crystal  system  functional  remark  potential jump when doped with 10×10¹³ h⁺/cm² [mV]  potential jump when doped with 3×10¹³ h⁺/cm² [mV]  potential jump when doped with 1×10¹³ h⁺/cm² [mV]  potential step ΔV at zero doping [mV]  potential step at an electron density of 1×10¹³ cm⁻² [mV]  potential step at an electron density of 3×10¹³ cm⁻² [mV]
CuInP2S6-type monolayer of CuBiP2S6 in its polar form  the polar form is taken with its dipole pointing up, doped by two symmetric gates, carriers at 300 K, atoms held fixed, steps are vacuum above minus below, each extrapolated to the plane midway between the outermost atoms  r2SCAN+rVV10  not checked against measurements  347.2  308.4  291.4  281.0  285.3  293.4